{"formula": "(101)-oriented alpha-cristobalite SiO2 with a silanol number of 4.9 OH/nm2 (all single silanols)", "case": "reaction O-AlMe(OH)* + H2O → O-Al(OH)2* + CH4 (co-reactant's ligand exchange; following O-H* + AlMe3 → O-AlMe2* + CH4 and then O-AlMe2* + H2O → O-AlMe(OH)* + CH4; the grafted Al is bonded to one O and one OH of the surface), computational cell spanning 1.63 nm^2", "xc": "rev-vdW-DF2//r²SCAN+rVV10", "remark": "not checked against measurements", "E(separated products) − E(separated reactants) [eV]": -1.28, "overall reaction energy at the most favourable site found (isolated reactants → isolated products) [eV]": -1.40, "reaction energy from isolated reactants to adsorbed products (before desorption) [eV]": -1.42, "volatile by-product desorption energy [eV]": 0.15}
{"formula": "the reaction Ti(N(CH3)2)3(Cp)* + H* → Ti(N(CH3)2)2(Cp)* + HN(CH3)2* on Si-terminated TiSi(210) (axes b < c < a)", "xc": "r²SCAN+rVV10//rev-vdW-DF2", "remark": "this method puts whole depositions too far uphill", "ΔE_rxn (species adsorbed separately) [eV]": -1.87}
{"formula": "the reaction Al(N(CH3)2)Cl* → Al(N(CH3)2)* + Cl* on Al-terminated D023-ZrAl3(110)", "xc": "optB88-vdW//rev-vdW-DF2", "remark": "this method puts whole depositions too far uphill", "ΔE_rxn (species adsorbed separately) [eV]": 0.46}
{"formula": "reaction Mo((CH3)3CN)2(N(CH3)2)2* → Mo((CH3)3CN)2(CH3NCH2)(N(CH3)2)* + H* on Si-terminated Mo5Si3(110)", "xc": "RPBE//rev-vdW-DF2", "remark": "this method puts whole depositions too far uphill", "ΔE_rxn (species adsorbed separately) [eV]": 1.29}
{"formula": "CH3CHNCH3* → CH3CNCH3* + H* on the Ni/Si-terminated NiSi(010) surface (lattice parameters b < a < c)", "xc": "optB88-vdW//rev-vdW-DF2", "remark": "not checked against measurements", "ΔE_rxn (species adsorbed separately) [eV]": -0.02}
{"formula": "AlN(0001) covered with H", "case": "reaction SiH2Cl2(g) + H* → SiH2Cl* + HCl(g) (exchange with a surface group; the molecule's Si atom gives one of its own H atoms to the leaving group, and takes the surface's) at a surface Al atom, θ(H) = 3/4 of atop sites, 1.00 nm² surface cell", "xc": "r²SCAN+rVV10", "remark": "not checked against measurements; other bonds change too", "E(separated products) − E(separated reactants) [eV]": -0.79}
{"formula": "β-Si3N4(0001) with 6.0 NH2 and 6.0 NH per nm²", "case": "etch step (*N)SiF3 + SF4(g) → *N(SF3) + SiF4(g) (SF4 breaking the last Si-N back bond; once the site has reacted with 2 HF; the site also has a dative bond), 1.50 nm² cell", "xc": "RPBE//r²SCAN+rVV10", "remark": "not checked against measurements; other bonds change too; the reference surface relaxed to a lower form", "E(separated products) − E(separated reactants) [eV]": 0.49, "reaction energy from separated reactants to adsorbed products [eV]": 0.77}
{"formula": "surface reaction PF2O_ads → PFO_ads + F_ads on single-crystal Rh(100)", "xc": "RPBE//rev-vdW-DF2", "remark": "not checked against measurements", "ΔE_rxn (species adsorbed separately) [eV]": 0.16}
{"formula": "bond-breaking step CH3OH* → CH3O* + hydrogen adatom on ruthenium (0001) with a preadsorbed PF3 density of 2.9 nm⁻²", "case": "periodic surface cell of 1.02 square nanometres", "xc": "RPBE//rev-vdW-DF2", "remark": "not checked against measurements", "ΔE_rxn (species adsorbed separately) [eV]": -0.31}
{"formula": "Si(111), with one H on each top Si atom", "case": "etch step (*Si)3SiH + Br(g) → (*Si)3Si• + HBr(g) (Br• taking H), 1.15 nm² cell", "xc": "HSE06-D3(BJ)//r²SCAN+rVV10 with a ωB97M-V cluster correction", "remark": "not checked against measurements; without the halogen atom's spin-orbit coupling", "E(separated products) − E(separated reactants) [eV]": -0.32}
{"formula": "surface reaction CF2_ads → CF_ads + F_ads on single-crystal Mo(110)", "xc": "r²SCAN+rVV10//rev-vdW-DF2", "remark": "not checked against measurements", "ΔE_rxn (species adsorbed separately) [eV]": -2.53}
{"formula": "(111) surface of platinum carrying 3.7 F per nm² on the terrace", "case": "etch step *PtF5 + *F → PtF6(g) (the Pt is an adatom, and takes F from the terrace), in-plane supercell area: 1.07 nm2", "xc": "r²SCAN+rVV10", "remark": "not checked against measurements; its electronic state is in doubt; the open-shell product is less sure", "reaction energy including product desorption [eV]": 3.74, "desorption energy of the gas-phase product from its most stable adsorbed configuration found [eV]": 3.58}
{"formula": "amorphous SiOₓ with x = 1.5 (modelled as Si44O66)", "case": "reaction Si-O + HCl → Si-Cl + H-O of one molecule with one Si-O bond, mean over 2 typical bonds", "xc": "r²SCAN+rVV10", "remark": "this method missed its lab check on reaction energies; the glass is a bond-switching model; at some sites the attacked bond doesn't fully break", "energy change on reaction, starting from the free gas and the gas-free glass (negative when favoured) [eV]": 0.97}
{"formula": "H atom transfer from adsorbed CH3CHCHC to the Al-terminated Ni2Al3(10-11) surface, leaving CH2CHCHC*", "xc": "rev-vdW-DF2", "remark": "not checked against measurements", "ΔE_rxn (species adsorbed separately) [eV]": -0.33}
{"formula": "reaction Hf(HN(CH3)2)Cp(NH)* → HfCp(NH)* + HN(CH3)2* on Hf/N-terminated HfN(100)", "xc": "RPBE//rev-vdW-DF2", "remark": "this method puts whole depositions too far uphill", "ΔE_rxn (species adsorbed separately) [eV]": -0.63}
{"formula": "the reaction Mo((CH3)3CN)2* → Mo((CH3)3CN)* + (CH3)3CN* on Mo/Si-terminated tetragonal MoSi2(110)", "xc": "rev-vdW-DF2", "remark": "this method puts whole depositions too far uphill", "ΔE_rxn (species adsorbed separately) [eV]": 0.47}
{"formula": "amorphous Nb2O5", "case": "reaction Nb-O + HF → Nb-F + H-O of one molecule with one Nb-O bond, lowest found in a search over such bonds", "xc": "r²SCAN on r²SCAN+rVV10 geometries", "remark": "the same calculation in r2SCAN+rVV10 missed its lab check on reaction energies; a learned potential made the glass; the search is unsure in glasses with a metal; the attacked bond doesn't fully break", "energy change on reaction, starting from the free gas and the gas-free glass (negative when favoured) [eV]": -1.50}
{"formula": "elementary step SiH2Cl2(ads) → SiH2Cl(ads) + Cl(ads) on CH2CHCH2-precovered (2.9 nm⁻²) δ-Ni2Si(100) with Ni termination, indexed in the b < a < c setting", "case": "periodic surface cell of 1.05 square nanometres", "xc": "optB88-vdW//rev-vdW-DF2", "remark": "not checked against measurements; the layer rearranges into a higher form than its reference, and a lower one may exist", "ΔE_rxn (species adsorbed separately) [eV]": -0.23}
{"formula": "reaction AlH(N(CH3)2)* → AlH* + N(CH3)2* on Al/Cu-terminated θ-CuAl2(101)", "xc": "optB88-vdW//rev-vdW-DF2", "remark": "this method puts whole depositions too far uphill", "ΔE_rxn (species adsorbed separately) [eV]": 0.29}
{"formula": "Ge(100) 2×1 with both atoms of every dimer bearing one H", "case": "etch step (*Ge)GeF3 + F(g) → *Ge• + GeF4(g) (F• breaking the last Ge-Ge back bond; once the site has reacted with 2 HF), in-plane supercell area: 1.28 nm2", "xc": "rev-vdW-DF2//r²SCAN+rVV10", "remark": "not checked against measurements; its electronic state is in doubt", "reaction energy from the separated reactants to the adsorbed products, before desorption [eV]": -3.15, "ΔE_des of the gaseous product [eV]": 0.28}
{"formula": "amorphous InGaZnO4", "case": "reaction Ga-O + HCl → Ga-Cl + H-O of one molecule with one Ga-O bond, at one 1.84 Å bond picked as typical, with the attacked Ga bonded to 4 O, and the leaving O to 2 Ga and 1 Zn at angles of 115° and 122° to the bond", "xc": "PBE0-D3(BJ) on r²SCAN+rVV10 geometries", "remark": "the same calculation in r2SCAN+rVV10 missed its lab check on reaction energies; a learned potential made the glass; other bonds change too; the search is unsure in glasses with a metal; the molecule falls apart with no barrier; the attacked bond doesn't fully break; includes a lasting rearrangement of the glass", "energy change on reaction, starting from the free gas and the gas-free glass (negative when favoured) [eV]": 0.92}
{"formula": "2×1-reconstructed Si0.5Ge0.5(100) surface, one Cl per dimer atom", "case": "etch step (*Si)GeCl3 + Cl(g) → *Si• + GeCl4(g) (Cl• breaking the last Ge-Si back bond, from the Ge side; once the site has reacted with 2 Cl2), Ge site with initial d(Ge–Cl) = 2.17, 2.17, 2.17 Å and d(Ge–Si) = 2.52 Å, 1.22 nm² supercell", "xc": "HSE06-D3(BJ)//r²SCAN+rVV10", "remark": "not checked against measurements; includes the strain of a crowded layer; its electronic state is in doubt; one random arrangement of the alloy; without the halogen atom's spin-orbit coupling", "reaction energy from the separated reactants to the adsorbed products, before desorption [eV]": -3.56}
{"formula": "HCHO(ads) → HCO(ads) + H(ads) on ε-TaN(10-11) (N termination)", "xc": "rev-vdW-DF2", "remark": "not checked against measurements", "ΔE_rxn (species adsorbed separately) [eV]": -0.71}
{"formula": "amorphous SrTiO3", "case": "reaction Sr-O + HF → Sr-F + H-O of one molecule with one Sr-O bond, mean over 3 typical bonds", "xc": "r²SCAN+rVV10", "remark": "this method missed its lab check on reaction energies; a learned potential made the glass; the search is unsure in glasses with a metal; at some sites the attacked bond doesn't fully break", "energy change on reaction, starting from the free gas and the gas-free glass (negative when favoured) [eV]": -1.01}